First-principles data

According to ωB97X-D3(BJ), the gas-phase formation of GeCl2(NH2)2 and HCl from GeCl3NH2 and NH3 by protonolysis has a first reactant's reacting Ge–Cl bond length of 2.12 Å, a MBO of the reacting Ge–Cl bond in reactant 1 of 1.10, a Hirshfeld partial charge on the Ge atom of the first reactant of 0.46 e, a H–N interatomic distance for the bond undergoing reaction in the second reactant of 1.01 Å and a Mayer bond order (MBO) of the reactive H–N bond in the second reactant of 1.00.